Crystal & Symmetry & Functional & Result \\
\hline
monoclinic HfNb$_{3}$Ti$_{2}$C$_{6}$ & No. 12 & PET-OMat-S (machine-learned potential) & G$_{H}$ 172.7 GPa; E$_{VRH}$ 424.4 GPa \\
hexagonal WSn$_{2}$ & No. 180 & r²SCAN & formation energy per atom 0.56 eV/atom \\